Simulation summary

compound & system & theory & remark & ¹⁷O C_Q [MHz] & η$_Q$ \\
\hline
a-InGaZnO$_4$ model prepared by cooling at 3 K/ps & O atom (bonded to 2 In and 1 Ga; 3.42 Å from the defect) at an O vacancy (charge 0; the missing O was bonded to 1 In and 2 Ga; nearest metals Ga at 1.7 Å, In at 1.9 Å, Ga at 2.4 Å, In at 3.3 Å and Ga at 3.4 Å) & r2SCAN & such values missed their lab check; a learned potential made the glass & 4.50 & 0.88 \\